First-principles data

Crystal & Space group & Case & Functional & Ionization potential [eV] \\
\hline
beryllium chloride & P$\bar{3}$m1 & two-dimensional structure, 4L & rSCAN & 8.02 \\